Simulation summary

At the DFT-r2SCAN level, Ba3ScTe2O9 in P-3m1 shows an interband ε2 (0.5 eV) of 0.00, an interband ε2 (0.75 eV) of 0.00, an interband ε2 (1 eV) of 0.00, an interband ε2 (1.25 eV) of 0.00, an interband ε2 (1.5 eV) of 0.31 and an interband ε2 (2 eV) of 1.2.
According to DFT-r2SCAN, Y2ScRu in Pnma has an interband ε2 (0.5 eV) of 81, an interband ε2 (0.75 eV) of 53, an interband ε2 (1 eV) of 34, an interband ε2 (1.25 eV) of 23, an interband ε2 (1.5 eV) of 21 and an interband ε2 (2 eV) of 19.
At the DFT-r2SCAN level, ZrTa5Mo6 in Immm shows an interband ε2 (3 eV) of 19 and an interband ε2 (5 eV) of 17.
According to DFT-r2SCAN, EuNi2Si2 in I4/mmm has an interband ε2 (0.5 eV) of 80, an interband ε2 (0.75 eV) of 54, an interband ε2 (1 eV) of 30, an interband ε2 (1.25 eV) of 18, an interband ε2 (1.5 eV) of 13 and an interband ε2 (2 eV) of 8.0.
At the DFT-r2SCAN level, MgPd4GaAl2 in R-3m shows an interband ε2 (0.5 eV) of 49, an interband ε2 (0.75 eV) of 26, an interband ε2 (1 eV) of 8.1, an interband ε2 (1.25 eV) of 3.6, an interband ε2 (1.5 eV) of 2.1 and an interband ε2 (2 eV) of 1.9.
According to DFT-r2SCAN, BaCu3S3 in Pm-3n has an interband ε2 (0.5 eV) of 22, an interband ε2 (0.75 eV) of 15, an interband ε2 (1 eV) of 4.2, an interband ε2 (1.25 eV) of 2.2, an interband ε2 (1.5 eV) of 0.98 and an interband ε2 (2 eV) of 0.33.
At the DFT-r2SCAN level, Cu2ZrIn in P63/mmc shows an interband ε2 (3 eV) of 17 and an interband ε2 (5 eV) of 11.
According to DFT-r2SCAN, Mo3Te4 in R-3 has an interband ε2 (0.5 eV) of 39, an interband ε2 (0.75 eV) of 23, an interband ε2 (1 eV) of 11, an interband ε2 (1.25 eV) of 7.7, an interband ε2 (1.5 eV) of 6.5 and an interband ε2 (2 eV) of 12.
At the DFT-r2SCAN level, ScHf2N2 in Immm shows an interband ε2 (0.5 eV) of 29, an interband ε2 (0.75 eV) of 24, an interband ε2 (1 eV) of 20, an interband ε2 (1.25 eV) of 17, an interband ε2 (1.5 eV) of 14 and an interband ε2 (2 eV) of 11.
At the DFT-r2SCAN level, ScNi3Ge2 in P6/mmm shows an interband ε2 (3 eV) of 14 and an interband ε2 (5 eV) of 10.
According to DFT-r2SCAN, SrAg4As2 in P42/mnm has an interband ε2 (3 eV) of 12 and an interband ε2 (5 eV) of 5.9.
According to DFT-r2SCAN, SrPd5 in P6/mmm has an interband ε2 (0.5 eV) of 35, an interband ε2 (0.75 eV) of 36, an interband ε2 (1 eV) of 40, an interband ε2 (1.25 eV) of 40, an interband ε2 (1.5 eV) of 29 and an interband ε2 (2 eV) of 17.
According to DFT-r2SCAN, LiPt2 in Fd-3m has an interband ε2 (3 eV) of 9.1 and an interband ε2 (5 eV) of 3.7.
According to DFT-r2SCAN, YMgAu6 in C2/m has an interband ε2 (0.5 eV) of 76, an interband ε2 (0.75 eV) of 58, an interband ε2 (1 eV) of 42, an interband ε2 (1.25 eV) of 33, an interband ε2 (1.5 eV) of 24 and an interband ε2 (2 eV) of 11.
According to DFT-r2SCAN, MgHfB4 in Immm has an interband ε2 (3 eV) of 14 and an interband ε2 (5 eV) of 6.4.
According to DFT-r2SCAN, MgIr6Si4 in P-6m2 has an interband ε2 (3 eV) of 12 and an interband ε2 (5 eV) of 10.